{"formula": "Ga-doped layered hexagonal AlN (16.7% of cation sites, layers held flat)", "case": "stress-free, one quasi-random Al40Ga8N48 cell", "xc": "DFT (LDA)", "lattice constant a [Å]": 3.278, "cell length c [Å]": 4.189}
{"formula": "In-Zn-O in the amorphous phase (In:Zn at. ratio 1:1)", "case": "O atom (bonded to 1 In and 3 Zn; 3.67 Å from the defect) at interstitial H (charge -1; as a hydroxyl; nearest metals In at 2.3 Å, In at 2.7 Å, Zn at 2.8 Å, In at 2.8 Å and Zn at 3.0 Å)", "xc": "DFT (r2SCAN)", "remark": "not checked against measurements; a learned potential made the glass; it may ionize in a larger cell; metals trap two of the electrons, and in HSE06 such forms are almost never as stable as charge +1; includes a lasting rearrangement of the glass; without the cell's charged background, about 0.2 eV higher per unit of positive charge; with the core hole its sign may differ", "initial-state oxygen 1s core-electron binding energy minus its mean value in the film without defects [eV]": -0.08, "initial-state ΔBE(O 1s) vs. the same atom without the defect [eV]": -0.06}
{"formula": "cubic yttrium oxide", "case": "H–Al complex (H_{i}–Al_{Y}), in its lowest form at each charge", "xc": "hybrid DFT (HSE06)", "remark": "the supercell may bias an open shell's anisotropy; not checked against measurements", "(dE_f/dε_∥)_min over orientations, (001) biaxial strain, tension positive, q = +2, E_F = E_VBM [meV/%]": 1, "biaxial strain coefficient of the defect formation energy ((001) plane, tensile positive), highest value over all orientations, charge state +2, Fermi energy at the valence-band edge [meV/%]": 73, "rate of change of the formation energy with uniaxial-stress tensile strain along [110], q = +2, Fermi energy at the valence band edge, lowest value over orientations [meV/%]": -58, "formation energy change per unit tensile strain under [110] uniaxial stress, highest value over orientations, q = +2, E_F at the valence band maximum [meV/%]": 63}
{"formula": "silicon", "sg": "Fd-3m", "case": "Sb on Si's site at the extrinsic stacking fault on (111), charge 0, with its carrier, as in a heavily doped crystal", "xc": "PBEsol on rescaled r2SCAN geometries (VASP)", "remark": "not checked against measurements", "segregation energy at the site closest to the fault plane (negative = bound) [eV]": 0.003, "segregation energy at the lowest-energy site near the fault (negative = bound) [eV]": -0.035}
{"formula": "titanium disilicide", "sg": "Cmcm", "case": "0.2 at.% excess Si", "xc": "RPBE + transition-state theory with r2SCAN vibrations", "remark": "the same calculation in r2SCAN missed its lab check on diffusion in compounds; leaves out a mechanism that could be faster; a lower path may exist", "Arrhenius activation energy of the a-axis net-transport diffusion coefficient (not the tracer one) of Ti at 300 °C [eV]": 3.39, "base-10 logarithm of the net-transport diffusion coefficient of titanium along [100], as distinct from its tracer value, in cm²/s at 100 °C": -46.3, "base-10 logarithm of the net-transport diffusion coefficient of titanium along [100], as distinct from its tracer value, in cm²/s at 300 °C": -30.3, "base-10 logarithm of the net-transport diffusion coefficient of titanium along [100], as distinct from its tracer value, in cm²/s at 400 °C": -25.9}
{"formula": "EtSH adsorbed on bare W(110)", "case": "coverage 0.88 per nm², intact", "xc": "vdW-DF2", "remark": "the same calculation in r2SCAN+rVV10 missed its lab check; at best metastable, as a reacted form is lower in r2SCAN+rVV10", "adsorption energy, defined as E(adsorbate/surface) − E(surface) − E(free adsorbate) [eV]": -1.02}
{"formula": "AlN", "sg": "P63mc", "case": "wurtzite structure, under a constant hydrostatic pressure of 8 GPa, in tension along [2-1-10], other stresses relaxed, stress and strain counted from the hydrostatic state", "xc": "HSE06 on r2SCAN geometries", "remark": "on a coarse k-mesh that may miss the band edges", "band gap at the r2SCAN maximum stress [eV]": 4.71}
{"formula": "amorphous InGaZnO4 (cooled at 3 K/ps)", "case": "H atom (neighbours Zn at 1.64 Å (which has 3 O), Zn at 1.76 Å (4 O); nearest O at 2.54 and 2.66 Å) at interstitial H (charge -1; as H on metal; nearest metals Zn at 1.6 Å, Zn at 1.8 Å, Ga at 2.8 Å, Ga at 3.0 Å and In at 3.1 Å)", "xc": "HSE06 on r2SCAN geometries", "remark": "such values missed their lab check, which had only other elements; a learned potential made the glass; usually not the lowest form at this charge", "electric quadrupole coupling constant C_Q of the ²H nucleus [MHz]": -0.043, "electric-field-gradient (EFG) asymmetry η": 0.84}